Task: estimate the r2SCAN+rVV10 with HSE06 band edges result for hydrogen in an interstitial position in magnesium mercury zinc selenide Mg$_2$HgZnSe$_4$ [#121] (Δμ at the growth limit of lowest defect ΔH$_f$).
Answer: formation energy with the Fermi level at midgap 1.31 eV

Q: What does r2SCAN with HSE06 band edges give for silicon at the aluminum position in gallium aluminum nitride Ga$_3$AlN$_4$ [#6] (Δμ at the growth limit of lowest defect ΔH$_f$)?
A: The formation energy with the Fermi level at midgap is -0.36 eV.

Q: What does r2SCAN with HSE06 band edges give for cobalt at the cadmium position in chalcopyrite cadmium silicon diarsenide [#122] (Δμ at the growth limit of lowest defect ΔH$_f$)?
A: The formation energy with the Fermi level at midgap is 1.25 eV.

Q: What does r2SCAN+rVV10 with HSE06 band edges give for an aluminum vacancy in wurtzite aluminium antimonide (Δμ at the growth limit of lowest defect ΔH$_f$)?
A: The formation energy with the Fermi level at midgap is 1.84 eV.

Task: estimate the r2SCAN+rVV10 with HSE06 band edges result for hydrogen in an interstitial position in ScSiTe$_3$ [#162] (Δμ at the growth limit of lowest defect ΔH$_f$).
Answer: formation energy with the Fermi level at midgap 1.59 eV

Q: What does r2SCAN with HSE06 band edges give for a gallium vacancy in copper beryllium gallium selenide CuBeGaSe$_3$ [#8] (Δμ at the growth limit of lowest defect ΔH$_f$) (remark: further charges may be stable)?
A: The formation energy with the Fermi level at midgap is 0.33 eV.

Task: estimate the r2SCAN with HSE06 band edges result for copper at the magnesium position in strontium magnesium hydride Sr$_2$MgH$_6$ [#164] (in equilibrium with the host's decomposition products) (remark: further charges may be stable).
Answer: formation energy with the Fermi level at midgap 2.10 eV

Task: estimate the r2SCAN with HSE06 band edges result for Ni on Cu's site in Cu3PSe2S2 [Pmn21] (site 4b at 0.25 0.34 0.46, in the growth that favours it most) (remark: further charges may be stable).
Answer: formation energy with the Fermi level at midgap 0.71 eV

Q: What does r2SCAN+rVV10 with HSE06 band edges give for an antimony vacancy in cesium aluminum antimonide Cs$_3$Al$_2$Sb$_3$ [#11] (Wyckoff position 2e (0.68, 0.25, 0.27), at the chemical potential limit most favorable to the defect) (remark: further charges may be stable)?
A: The formation energy with the Fermi level at midgap is 0.97 eV.

Task: estimate the r2SCAN+rVV10 with HSE06 band edges result for hydrogen in an interstitial position in gold aluminum telluride AuAlTe$_2$ [#72] (Δμ at the growth limit of lowest defect ΔH$_f$).
Answer: formation energy with the Fermi level at midgap 1.29 eV

Q: What does r2SCAN+rVV10 with HSE06 band edges give for a silver interstitial in silver niobium sulfide Ag$_3$NbS$_4$ [#215] (Δμ at the growth limit of lowest defect ΔH$_f$)?
A: The formation energy with the Fermi level at midgap is 0.98 eV.

Task: estimate the r2SCAN+rVV10 with HSE06 band edges result for zirconium at the arsenic position in α-diarsenic tritelluride (most favourable growth environment for this defect, position 4i, (x, y, z) = (0.29, 0, 0.86)) (remark: further charges may be stable).
Answer: formation energy with the Fermi level at midgap 0.76 eV

Task: estimate the r2SCAN with HSE06 band edges result for a selenium-on-sulfur antisite in Cu$_2$CdGeSe$_3$S [#8] (Δμ at the growth limit of lowest defect ΔH$_f$).
Answer: formation energy with the Fermi level at midgap -0.05 eV

Task: estimate the r2SCAN with HSE06 band edges result for phosphorus at the oxygen position in hafnium zirconate (HfZrO$_4$) [#4] (2a site, fractional coordinates 0.43, 0.14, 0.37, growth limit where the defect forms most readily) (remark: further charges may be stable).
Answer: formation energy with the Fermi level at midgap 4.04 eV

Q: What does r2SCAN+rVV10 with HSE06 band edges give for a cadmium vacancy in chalcopyrite cadmium tin diarsenide (Δμ at the growth limit of lowest defect ΔH$_f$)?
A: The formation energy with the Fermi level at midgap is 1.80 eV.

Task: estimate the r2SCAN with HSE06 band edges result for I on Te's site in marcasite FeTe2 [Pnnm] (in the growth that favours it most) (remark: further charges may be stable).
Answer: formation energy with the Fermi level at midgap 2.27 eV